gaseous SiH3OO, name: silylperoxyl radical; G0W0@ωB97X-D3(BJ)//ωB97X-D3(BJ) (remark: not checked against measurements); binding energy of occupied level 13 counted down from the HOMO, degenerate levels counted once: 25.8 eV; binding energy of occupied level 14 counted down from the HOMO, degenerate levels counted once: 27.1 eV; binding energy of occupied level 15 counted down from the HOMO, degenerate levels counted once: 35.4 eV; binding energy of occupied level 16 counted down from the HOMO, degenerate levels counted once: 36.4 eV
gaseous SnH2(CF3), name: dihydrido(trifluoromethyl)tin; G0W0@ωB97X-D3(BJ)//ωB97X-D3(BJ) (remark: not checked against measurements); binding energy of occupied level 13 counted down from the HOMO, degenerate levels counted once: 19.8 eV; binding energy of occupied level 14 counted down from the HOMO, degenerate levels counted once: 23.1 eV; binding energy of occupied level 15 counted down from the HOMO, degenerate levels counted once: 37.8 eV; binding energy of occupied level 16 counted down from the HOMO, degenerate levels counted once: 40.3 eV
gaseous Mo(iPrCp)2H2, name: dihydridobis(isopropylcyclopentadienyl)molybdenum; G0W0@ωB97X-D3(BJ)//ωB97X-D3(BJ) (remark: not checked against measurements); binding energy of occupied level 13 counted down from the HOMO, degenerate levels counted once: 13.2 eV; binding energy of occupied level 14 counted down from the HOMO, degenerate levels counted once: 13.4 eV; binding energy of occupied level 15 counted down from the HOMO, degenerate levels counted once: 13.7 eV; binding energy of occupied level 16 counted down from the HOMO, degenerate levels counted once: 13.7 eV; binding energy of occupied level 17 counted down from the HOMO, degenerate levels counted once: 14.2 eV; binding energy of occupied level 18 counted down from the HOMO, degenerate levels counted once: 14.6 eV
gaseous HfI(NMe2)2, name: bis(dimethylamido)iodohafnium; G0W0@ωB97X-D3(BJ)//ωB97X-D3(BJ) (remark: not checked against measurements); binding energy of occupied level 13 counted down from the HOMO, degenerate levels counted once: 16.2 eV; binding energy of occupied level 14 counted down from the HOMO, degenerate levels counted once: 20.1 eV; binding energy of occupied level 15 counted down from the HOMO, degenerate levels counted once: 20.2 eV; binding energy of occupied level 16 counted down from the HOMO, degenerate levels counted once: 23.1 eV; binding energy of occupied level 17 counted down from the HOMO, degenerate levels counted once: 27.3 eV; binding energy of occupied level 18 counted down from the HOMO, degenerate levels counted once: 39.1 eV
gaseous Mo(acac)3, name: tris(acetylacetonato)molybdenum; G0W0@ωB97X-D3(BJ)//ωB97X-D3(BJ) (remark: not checked against measurements); binding energy of occupied level 13 counted down from the HOMO, degenerate levels counted once: 13.4 eV; binding energy of occupied level 14 counted down from the HOMO, degenerate levels counted once: 13.6 eV; binding energy of occupied level 15 counted down from the HOMO, degenerate levels counted once: 14.0 eV; binding energy of occupied level 16 counted down from the HOMO, degenerate levels counted once: 14.1 eV; binding energy of occupied level 17 counted down from the HOMO, degenerate levels counted once: 14.3 eV; binding energy of occupied level 18 counted down from the HOMO, degenerate levels counted once: 14.8 eV
gaseous GaMe(vinyl), name: methyl(vinyl)gallium; G0W0@ωB97X-D3(BJ)//ωB97X-D3(BJ) (remark: not checked against measurements); binding energy of occupied level 13 counted down from the HOMO, degenerate levels counted once: 25.7 eV; binding energy of occupied level 14 counted down from the HOMO, degenerate levels counted once: 25.8 eV
gaseous dmp, name: 3-dimethylaminopropyl radical; G0W0@ωB97X-D3(BJ)//ωB97X-D3(BJ) (remark: not checked against measurements); binding energy of occupied level 13 counted down from the HOMO, degenerate levels counted once: 18.8 eV; binding energy of occupied level 14 counted down from the HOMO, degenerate levels counted once: 20.0 eV; binding energy of occupied level 15 counted down from the HOMO, degenerate levels counted once: 20.4 eV; binding energy of occupied level 16 counted down from the HOMO, degenerate levels counted once: 22.1 eV; binding energy of occupied level 17 counted down from the HOMO, degenerate levels counted once: 22.9 eV; binding energy of occupied level 18 counted down from the HOMO, degenerate levels counted once: 24.7 eV
gaseous Ir(CO)(PF3), name: carbonyl(trifluorophosphine)iridium; G0W0@ωB97X-D3(BJ)//ωB97X-D3(BJ) (remark: not checked against measurements); binding energy of occupied level 13 counted down from the HOMO, degenerate levels counted once: 19.0 eV; binding energy of occupied level 14 counted down from the HOMO, degenerate levels counted once: 19.6 eV; binding energy of occupied level 15 counted down from the HOMO, degenerate levels counted once: 19.8 eV; binding energy of occupied level 16 counted down from the HOMO, degenerate levels counted once: 22.9 eV; binding energy of occupied level 17 counted down from the HOMO, degenerate levels counted once: 35.5 eV; binding energy of occupied level 18 counted down from the HOMO, degenerate levels counted once: 38.6 eV